Computed values

- S3 Se1 Te2 Zn6 (Cm): PET-MAD-S 1.6 (machine-learned potential) lowest zone-center optical phonon frequency (negative if imaginary) 50.00 cm-1
- Pt1 Ru1 W2 (P4/mmm): DFT (PBEsol) lowest zone-center optical phonon frequency (negative if imaginary) 121.0 cm-1
- Bi2 O6 U1 (P-3m1): DFT (r2SCAN) lowest zone-center optical phonon frequency (negative if imaginary) 62.64 cm-1, mean high-frequency relative permittivity 7.033, polarization-averaged long-wavelength refractive index 2.652, extraordinary minus ordinary refractive index -0.035
- Ba1 O5 Sn1 Zr1 (C2/c): rigid-ion Morse (force field) lowest zone-center optical phonon frequency (negative if imaginary) 26.38 cm-1
- Ag1 Cr1 Pd2 (P4/mmm): DFT (PBEsol) lowest zone-center optical phonon frequency (negative if imaginary) 133.4 cm-1
- Ni12 Pd1 Sn3 (P4/mmm): MACE-MPA-0 (machine-learned potential) lowest zone-center optical phonon frequency (negative if imaginary) 68.67 cm-1
- Al3 As1 P2 (P3m1): DFT (LDA) lowest zone-center optical phonon frequency (negative if imaginary) 76.02 cm-1
- Au5 Cd1 Pd6 (P2/m): MACE-MPA-0 (machine-learned potential) lowest zone-center optical phonon frequency (negative if imaginary) 50.39 cm-1
- Co3 Fe1 S4 Se4 (C2/m): rVV10 lowest zone-center optical phonon frequency (negative if imaginary) -95.41 cm-1
- Lu2 O5 Sr3 Te1 (P4/mmm): SevenNet-l3i5 (machine-learned potential) lowest zone-center optical phonon frequency (negative if imaginary) -82.07 cm-1
- As6 Ba4 Bi1 Li8 Sn1 (I-42m): PET-OMat-S (machine-learned potential) lowest zone-center optical phonon frequency (negative if imaginary) -83.97 cm-1
- Co2NiCu4 (P1): EAM (force field) lowest zone-center optical phonon frequency (negative if imaginary) 149.1 cm-1
- Ag2CuSiSe4 (I-42m): SevenNet-0 (machine-learned potential) lowest zone-center optical phonon frequency (negative if imaginary) 38.74 cm-1
- Ag1 Au1 Na2 Se2 (P-6m2): PET-OMat-S (machine-learned potential) lowest zone-center optical phonon frequency (negative if imaginary) 17.99 cm-1
- C1 Hf3 In1 (Cmcm): PET-OMat-S (machine-learned potential) lowest zone-center optical phonon frequency (negative if imaginary) 63.69 cm-1
- Co1 Fe4 Ni3 (R3m): MACE-MPA-0 (machine-learned potential) lowest zone-center optical phonon frequency (negative if imaginary) 39.41 cm-1
- Mg2Cd2SSe2Te (Amm2): PET-OMat-S (machine-learned potential) lowest zone-center optical phonon frequency (negative if imaginary) 33.78 cm-1
- LiZrRhGe (F-43m): DFT (LDA) lowest zone-center optical phonon frequency (negative if imaginary) 182.0 cm-1, mean high-frequency relative permittivity 17.62, polarization-averaged long-wavelength refractive index 4.198, extraordinary minus ordinary refractive index 0.000
- C3H7NO2Te (P212121): MACE-MPA-0+D3(BJ) (machine-learned potential) (remark: doubtful: it relaxed to a cell whose proportions differ from the given one's by over 8%) lowest zone-center optical phonon frequency (negative if imaginary) 27.30 cm-1
- Mn1 Mo7 (P4/mmm): PET-OMat-S (machine-learned potential) lowest zone-center optical phonon frequency (negative if imaginary) 103.8 cm-1
- Cl1 H1 Li2 (R-3m), (0001) plane strained biaxially by +3%: DFT (PBEsol) lowest zone-center optical phonon frequency (negative if imaginary) 206.9 cm-1
- BaAl2HfO6 (R32): DFT (PBEsol) lowest zone-center optical phonon frequency (negative if imaginary) -238.5 cm-1
- Cu2 La2 Se5 (P4_2/m): DFT (PBEsol) lowest zone-center optical phonon frequency (negative if imaginary) 43.75 cm-1
- Ti4WCo (Cmmm): MACE-MPA-0 (machine-learned potential) lowest zone-center optical phonon frequency (negative if imaginary) 111.7 cm-1
- Ge1 Si5 (P-3m1), ε_[0001] = -2%, uniaxial: CHGNet 0.3.0 (machine-learned potential) lowest zone-center optical phonon frequency (negative if imaginary) 39.14 cm-1
- ordered Hf0.5Zr0.5GeO4 (P-42m): DFT (PBEsol) lowest zone-center optical phonon frequency (negative if imaginary) -270.8 cm-1, onset energy of strong light absorption (abs. coeff. 10/μm) 3.603 eV, reflectivity at 589 nm 19.06 %, extinction coefficient at 589 nm 0.227, refractive index at a wavelength of 193 nm 2.762, extinction coefficient at 193 nm 0.849
- Cu3 Ni6 Pd1 Sn2 (P-3m1): SevenNet-0 (machine-learned potential) lowest zone-center optical phonon frequency (negative if imaginary) 43.29 cm-1
- ordered Ta0.5Nb0.5Fe2 (P-3m1): MACE-MPA-0 (machine-learned potential) lowest zone-center optical phonon frequency (negative if imaginary) 71.32 cm-1
- Ga2 Li1 Sc4 Zn1 (P4/mmm): SevenNet-0 (machine-learned potential) lowest zone-center optical phonon frequency (negative if imaginary) 51.18 cm-1
- ordered Rb0.5K0.5LiCdTe2 (C222): MACE-MPA-0 (machine-learned potential) lowest zone-center optical phonon frequency (negative if imaginary) 28.33 cm-1
- elpasolite Rb2KYF6 (Fm-3m): DFT (PBEsol) lowest zone-center optical phonon frequency (negative if imaginary) -89.08 cm-1
- Co4 Fe1 Pd1 (P3m1): PET-OMat-S (machine-learned potential) lowest zone-center optical phonon frequency (negative if imaginary) 62.59 cm-1